Calculated properties

HgZnSn2Sb4 in I-4, temperature: 300
functional: Boltzmann equation in PET-MAD, on a structure that the potential relaxed and DFT didn't
remark: without scattering by electrons
lattice thermal conductivity κb at 300 K from BTE calculations with an ML potential: 3.43 W/m-K
κL along c at 300 K (MLIP-BTE): 3.16 W/m-K